## 3C-silicon carbide, Mn_Si, 3C polytype, charge +1, spin 1, about Td symmetry, nucleus: Si with 4 C at 1.88 to 1.89 Å, 5.34 Å from the atom with the most spin, mean of 12 alike
r2SCAN on HSE06 geometries results
remark: may be spin-contaminated; the isotropic part lacks core polarization
isotropic part of the ²⁹Si hyperfine tensor: -0.71 MHz
anisotropic ²⁹Si hyperfine constant b (A∥ = a + 2b): -0.10 MHz